Calculated properties

cadmium telluride (CdTe), point defect Re_Cd, net magnetization 0 μB (q = +1), 1 μB (q = 0), metastable geometry for q = 0 | HSE06 (remark: a lower electronic state was found; such values missed their lab check) | structural relaxation energy of the q = +1 state from the atomic positions of the q = 0 state 0.24 eV | mean number of phonons emitted (Huang–Rhys factor) on relaxing in charge state +1 from the charge 0 geometry 25 | effective phonon frequency ħΩ for charge state +1 in the +1/0 configuration coordinate diagram 9 meV | structural relaxation energy of the q = 0 state from the atomic positions of the q = +1 state 0.23 eV | mean number of phonons emitted (Huang–Rhys factor) on relaxing in charge state 0 from the charge +1 geometry 24 | effective phonon frequency ħΩ for charge state 0 in the +1/0 configuration coordinate diagram 9 meV